compound, system, method, remark, result
Zn2SnO4 (P4122) with 1.56% of the O atoms replaced by F (7.7×10²⁰ cm⁻³), "dopants neutral and periodically repeated, neighbours 3 Zn and 1 Sn, cell held at the undoped r2SCAN lattice, Wyckoff site symmetry 1, SOC off", LAK on r2SCAN geometries, "the same calculation in HSE06 missed its lab check; another form is close in energy, and other methods may prefer it", electron optical mass parallel to c for the rigid-band host at equal carrier concentration 0.403 m_0; optical effective mass normal to c of the undoped host at the same electron density in the rigid-band approximation 0.398 m_0
"Te-substituted InN (P63mc, N-site dopant fraction 2.78%, dopant density 8.9×10²⁰ cm⁻³)", "neutral dopants in a periodic supercell, undoped r2SCAN lattice parameters, without SOC", HSE06 on r2SCAN geometries, this method missed its lab check, electron optical mass parallel to c for the rigid-band host at equal carrier concentration 0.361 m_0; optical effective mass normal to c of the undoped host at the same electron density in the rigid-band approximation 0.396 m_0
2H-MoSe2 (P63/mmc) substitutionally doped with vanadium to 6.7×10²⁰ cm⁻³ (4.17% of the molybdenum sites), "bulk layered material, ordered neutral dopants, lattice constants fixed at pristine r2SCAN+rVV10 values, SOC neglected", r2SCAN on r2SCAN+rVV10 geometries, the same calculation in HSE06 missed its lab check, rigid-band optical effective mass of the undoped host along the c axis at the same hole density 1.31 m_0; m*_opt ⊥ c (rigid-band model of the undoped host at the same hole density) 0.895 m_0
"I_Se-doped wurtzite CdSe (P63mc, 6.25% of Se sites, 1.1×10²¹ cm⁻³)", "ordered doping with neutral centers, lattice parameters constrained to undoped r2SCAN+rVV10 values, excluding spin-orbit coupling", LAK on r2SCAN geometries, the same calculation in HSE06 missed its lab check, electron optical mass parallel to c for the rigid-band host at equal carrier concentration 0.451 m_0; optical effective mass normal to c of the undoped host at the same electron density in the rigid-band approximation 0.482 m_0